Calculated properties

## SrICl (Pnma, #62), temperature: 300
Boltzmann equation in PET-MAD, on a structure that the potential relaxed and DFT didn't results
MLIP-BTE ⟨κ_lat⟩ at 300 K: 0.93 W m-1 K-1
κph at 300 K along the most thermally conductive direction, from the BTE using a machine learning potential (MLP): 1.05 W m-1 K-1
lowest directional lattice thermal conductivity at 300 K from the Boltzmann transport equation with a machine-learning interatomic potential: 0.86 W m-1 K-1
anisotropy factor κ_lat(max)/κ_lat(min) at T = 300 K from the BTE with MLIP force constants: 1.22
κL,avg (300 K, isotopically pure, BTE, MLIP): 0.93 W m-1 K-1
avg. phonon linewidth/frequency (300 K, BTE, ML potential): 4.0 %

## Cd2IBr3 (Pmn21)
HSE06+D3 results
volume per atom: 30 Å³/atom